Computed values

We ran RPBE at r2SCAN's lattice on the (Hᵢ–Ge_Si) defect complex in beta-silicon nitride (C1-symmetric defect with net charge +1) and found that its bond length r(H–N) in the defect centre is 1.082 Å and its H···A distance (A = nearest acceptor faced by the defect H, here N) is 1.617 Å.